Calculations on CdSn2S3 [I4/mmm, No. 139] with MACE-MPA-0 (machine-learned potential) yield a frequency of the lowest Γ-point optical mode (negative values denote imaginary frequencies) of -54.61 1/cm.

With HSEsol, we obtain for In4GaB2As7 [Imm2, No. 44] a calculated energy gap of 0.4 eV.

Calculations on Sr2MgBi2 [Cmc21, No. 36] with r2SCAN yield an E_f of -1.0 eV/atom.

With PBEsol, we obtain for ordered Sc0.25In0.25Ga0.5N [P4/mmm, No. 123] a cell volume per atom of 11 Å3/atom.

Calculations on Ni2InSn [Ama2, No. 40] (at 4 GPa) with LDA yield a DOS near E_F (about ±0.2 eV) of 0.511 states/eV per atom.

With r2SCAN+D3(BJ), we obtain for C14H10Cl4FeO2S7 [P-1, No. 2] a lattice constant a of 7.376 Å, a cell parameter along the b axis of 9.100 Å, a lattice constant c of 17.44 Å, a crystal density of 1.948 g/cm3, a mean nearest-neighbor separation of 1.429 Å and a min. H–1NN distance of 1.083 Å.

With HSE12, we obtain for BaAg2GeS3Se [P21, No. 4] (-1% (100) biaxial strain) a calculated minimum direct band gap of 1.923 eV.

Calculations on MgCdHgS3 [C2221, No. 20] with rMS-RPBEl yield a calculated energy gap of 1.4 eV.

With HSE06, we obtain for Mg2AgAlS4 [Aem2, No. 39] a calculated energy gap of 2.8 eV.

Calculations on Mn3Ir [Pm-3m, No. 221] with BEEF-vdW (remark: doubtful: the cell is unstable against strain in DFT) yield a polycrystalline longitudinal sound velocity of 6.145 km/s, a transverse elastic wave velocity in the polycrystal of 3.630 km/s and an elastic-constant Debye temperature T_D of 523.4 K.

Calculations on BaSrGa2F10 [Imm2] with PBEsol yield an E_f of -3.1 eV/atom.

With r2SCAN, we obtain for In2B2Al3As7 [R3m] (-2% biaxial strain in the (0001) plane) a strain component in the direction normal to (0001) of 0.949 %.

Calculations on C12H12Se4 [C2/m, No. 12] (at 4.5 GPa) with rVV10 yield a cell volume per atom of 10 Å3/atom.

With r2SCAN, we obtain for ReCo2Ge [Fm-3m, No. 225] a net spin moment of 1.2 μ_B/atom.

Calculations on ordered Mg0.125Hg0.875S0.5Se0.5 [P3m1, No. 156] with PET-OMat-S (machine-learned potential) yield a cell volume per atom of 28 Å3/atom.

Calculations on ordered Hf0.75Ti0.25Fe2 [R3m, No. 160] (-1.5% (10-10) biaxial strain) with PBEsol (remark: doubtful) yield a net spin moment of 0.9 μ_B/atom.

With mBEEF, we obtain for TbPtC2 [Amm2, No. 38] (under uniaxial strain of +2% in the [100] direction) a net spin moment of 1.4 μ_B/atom.

With PBEsol+DMFT, we obtain for B2 TiRu [Pm-3m, No. 221] a long-time d-shell moment in the paramagnet (maximum over sites) of 0.074 μB, a largest instantaneous d-shell magnetic moment of 1.555 μB and a ratio of the quasiparticle effective mass to the band mass of 1.115.

With r2SCAN, we obtain for WMoIrCu [Pmm2, No. 25] a cell volume per atom of 14 Å3/atom.

With PET-OMat-S (machine-learned potential), we obtain for Mn5PtNi2 [I4/mmm, No. 139] a frequency of the lowest Γ-point optical mode (negative values denote imaginary frequencies) of 113.5 1/cm.

Calculations on KGdTe2 [R-3m, No. 166] (under uniaxial strain of +1.5% in the [1-100] direction) with HSE06 yield a largest atomic spin magnetic moment of 6.884 μB.

Calculations on Y2MnCu4As3 [P-4m2] with PBEsol+DMFT yield a long-time d-shell moment in the paramagnet (maximum over sites) of 3.508 μB and a largest instantaneous d-shell magnetic moment of 3.637 μB.

Calculations on Co4Al3Ge [P4/mmm] (at 10 GPa) with AM05 yield a net spin moment of 0.1 μ_B/atom.

Calculations on ZrWS3Se [Pm] (+4.5% uniaxial strain along [001], other dimensions held) with r2SCAN+rVV10 yield a mean nearest-neighbor separation of 2.488 Å, a min. W–1NN distance of 2.442 Å and a longest W–neighbour distance in the first coordination sphere of 2.582 Å.